Computed values

formula; space group; method; result
Zn3Cu6Sr2; R-3c; r2SCAN; "mean Bader charge on strontium atoms 1.34 e; mean Bader charge on copper atoms -0.42 e; mean Bader charge on zinc atoms -0.06 e"
Zn4NiLa; P-6m2; r2SCAN; "absorptive part of the interband relative permittivity at 0.5 eV 102; absorptive part of the interband relative permittivity at 0.75 eV 53; absorptive part of the interband relative permittivity at 1 eV 29; absorptive part of the interband relative permittivity at 1.25 eV 22; absorptive part of the interband relative permittivity at 1.5 eV 18; absorptive part of the interband relative permittivity at 2 eV 16"
Zn3AuCu; Cmcm; r2SCAN; maximum ρλ over the transport axes 9.75 ×10⁻¹⁶ Ω m²
CuMnTe4O10; P42/nbc; r2SCAN+U shifted to the HSE06 gap; "long-wavelength refractive index 1.96; high-frequency dielectric constant 3.84; refractive index n (λ = 589 nm) 2.00; birefringence in the long-wavelength limit 0.152; Δn(589 nm) 0.165; Abbe number 29"
CuMnS2; R3m; r2SCAN; largest sphere-integrated spin magnetisation 3.87 μ_B
Al16Co3La4; P4/mmm; r2SCAN; cell volume per atom 18.9 A^3/atom
Na2SnGe2O8H2; P-1; r2SCAN shifted to the HSE06 gap; "refractive index at 589 nm for light polarized at 31° to a 1.67; refractive index (589 nm, 51° from c) 1.69; refractive index n at 34° from [010] (λ = 589 nm) 1.70"
C9H8MnO6; P21; r2SCAN+rVV10; "bulk-to-shear modulus ratio 1.87; longitudinal wave speed c_L 4.18 km/s; v_t 2.34 km/s; mean sound speed 2.60 km/s; Debye temperature 367 K; minimum phonon thermal conductivity 1.1 W/m·K"
In5PtSr; P4/mmm; r2SCAN; "width of the hyperbolic region 0.00 eV; avg. Im ε_inter for λ from 800 to 2500 nm 43"
MoLaO4F; P2_1/c; r2SCAN; theoretical band gap 4.38 eV
GaZn2CuSr; Imm2; r2SCAN; "reflectance trough wavelength 650 nm; R_min at the reflectivity dip 70 %"
ZnMg6Sr2; C2/m; r2SCAN; "absorptive part of the interband relative permittivity at 0.5 eV 115; absorptive part of the interband relative permittivity at 0.75 eV 75; absorptive part of the interband relative permittivity at 1 eV 40; absorptive part of the interband relative permittivity at 1.25 eV 27; absorptive part of the interband relative permittivity at 1.5 eV 19; absorptive part of the interband relative permittivity at 2 eV 10"
TiCoPt6; P4/mmm; r2SCAN; "closest Pt–Pt contact distance 2.75 Å; distance between the nearest titanium and platinum atoms 2.75 Å; distance between the nearest cobalt and platinum atoms 2.76 Å"
CsSbSiS4; P2_1/m; HSE06; "theoretical minimum vertical gap between the valence and conduction bands 2.64 eV; theoretical band gap with SOC 2.49 eV; theoretical direct gap E_g,dir with spin-orbit coupling included 2.61 eV"
ordered Ba0.75Ca0.25Mg2; R3m; r2SCAN; "unscreened free-carrier plasma energy ħω_p 2.88 eV; lowest of the three principal unscreened plasma energies 2.63 eV; lowest plasmon frequency 9.06 eV; plasmonic figure of merit −ε′/ε″ at 633 nm 1.5; solar-weighted absorptance of an optically thick sample 29 %; light transmittance τ_v of a 10 nm layer 46 %"
Ti2GaBiS6; P2_1/m; r2SCAN; "MFA critical temperature T_c 590 K; θ_CW 351 K; magnon bandwidth 754 meV"
CoTi4Si; P4/mcc; r2SCAN; cell volume per atom 15.1 A^3/atom
YZrFe10; Pmmm; r2SCAN; density of states at the Fermi level 0.57 per eV per atom
C15H18Cl2S2; C2/c; r2SCAN+rVV10; average electron effective mass 6.00 m_0
PdNi2Se2; I4/mmm; r2SCAN; formation energy -0.28 eV/atom
Ba6Ge5N2; Pmmn; r2SCAN; "44 component of the elastic stiffness tensor in Voigt notation 16.9 GPa; 55 component of the elastic stiffness tensor in Voigt notation 21.6 GPa; 66 component of the elastic stiffness tensor in Voigt notation 27.2 GPa"
PdBaSe2; Cmcm; r2SCAN+rVV10; formation energy -1.35 eV/atom
PdFe2Nb; P4/mmm; r2SCAN; "distance between the nearest iron and palladium atoms 2.68 Å; distance between the nearest niobium and iron atoms 2.68 Å"
IrNi3Ca2Sb4; P-4m2; r2SCAN; formation energy -0.52 eV/atom